Computed values

Within rVV10, a sheet of AsP3 [Cm] (2 layers) is found to have a calculated energy band gap of 1.00 eV. Within DFT-r2SCAN, a (100) surface slab of Ca1 In2 Pd4 (thickness ≈ 8 Å, indices referred to the ordered cell, Ga substituted for the outermost In) is found to have a calculated energy band gap of 0.00 eV. Within HSE03, the Al1 Hf5 Pb2 (101) surface [I4/mcm] (film thickness 12.3 Å) is found to have a calculated energy band gap of 0.00 eV. Within HSE12s, a (101) film of Zr2Ge (about 10 Å thick) is found to have a calculated energy band gap of 0.00 eV. The (10-10) surface of SmAgPb [P63mc] (4.2 Å film) was studied in DFT-PBEsol, where its calculated energy band gap equals 0.00 eV. Experimentally, bulk S1 Sn1 (Pnma) has a band gap of 1.1 eV. Within GW (G₀W₀@r2SCAN), the S1 Sn1 (010) surface [P2₁2₁2₁] (film thickness 8.9 Å) is found to have a calculated energy band gap of 2.09 eV. Within HSE06+D3(BJ), an atomically thin sheet of ordered ZrSe₀.₇₅Te₁.₂₅ [Pm] (1L) (remark: doubtful) is found to have a calculated energy band gap of 0.24 eV. the Ge1 La2 Ni2 Si1 (112̄0) surface [P6̄m2] (film thickness 8.1 Å) was studied in DFT-HSE06, where its calculated energy band gap equals 0.00 eV. Within LDA (VWN), Hf1 S3 Se3 Ti1 Zr1 [R3] (remark: doubtful: the gap is so narrow that the bands may be crossed or inverted) is found to have a calculated energy band gap of 0.14 eV. Experiment gives bulk ZrI2 (α (β-MoTe2 type), P21/m) a band gap of 0.1 eV (approximate, electrical). A sheet of alpha-ZrI2 [P21/m] (4 layers) was studied in HSE06+D3, where its calculated energy band gap equals 0.69 eV. the Cu2 Ga1 Y2 (010) surface [C2/c] (film thickness 5.4 Å) was studied in DFT-HSE06, where its calculated energy band gap equals 0.00 eV. Within PBEsol+D3(BJ), Ba1 Ca1 Pb1 Se4 Sr1 [P2/m] is found to have a calculated energy band gap of 1.97 eV.